| Formula | System | Functional | Remark | Bond length F-O (to the surface) [Å] | Height above the adsorbate-free surface's top heavy atom [Å] |
|---|---|---|---|---|---|
| (0001)-oriented α-Al₂O₃ with its surface hydroxylated to 15.3 bridging OH per nm² | F atom (bonded to O of the surface) of reacted F2 (split into F (on O) and HF (with H from the slab, with no bond to the surface)), coverage = 0.73/nm2 | r2SCAN+rVV10 | other products may be lower | 1.45 | 1.3 |